Simulation summary

- SrGe2I6 (No. 12): rev-vdW-DF2 formation energy -1.08 eV per atom
- Ga5N3SeS2 (Pmm2): HSE06 (remark: doubtful: it includes the strain energy of another functional's geometry) formation energy -0.51 eV per atom
- AlGa2Ta (No. 139): PBEsol formation energy -0.23 eV per atom
- Nb2TaSi2 (No. 127): PBEsol formation energy -0.70 eV per atom
- CrTiZrN3 (I4mm): r2SCAN+rVV10 (remark: doubtful: it includes the strain energy of another functional's geometry) formation energy -1.57 eV per atom
- Ba4Sr4Ca5 (I4/m): r2SCAN+D3(BJ) (remark: doubtful: it includes the strain energy of another functional's geometry) formation energy 0.04 eV per atom
- ordered Cs0.5K0.5CdP (No. 164): HSE06 formation energy -0.38 eV per atom
- NiRu2 (No. 63): PET-OMat-S (machine-learned potential) formation energy 0.05 eV per atom
- Co7Fe6Mn (No. 10): PBEsol formation energy 0.04 eV per atom
- TiTaCu (P4/nmm): r2SCAN+D3(BJ) formation energy -0.07 eV per atom
- ZnCd5S2Se4 (No. 157): PBEsol formation energy -0.60 eV per atom
- Pt5Ag (Cmmm): HSE06 (remark: doubtful: it includes the strain energy of another functional's geometry) formation energy 0.00 eV per atom
- Sc3Al5Ir4Co2Ni2 (Pm): SevenNet-0 (machine-learned potential) formation energy -0.86 eV per atom
- Sn5CdTe2S4 (No. 12): LDA (remark: doubtful: it includes the strain energy of another functional's geometry) formation energy -0.38 eV per atom
- ordered CuTe0.5Se1.5 (No. 9): PET-OMat-S (machine-learned potential) formation energy -0.06 eV per atom
- Co2AlSi (P4/mmm): HSE06 (remark: doubtful: it includes the strain energy of another functional's geometry) formation energy -0.36 eV per atom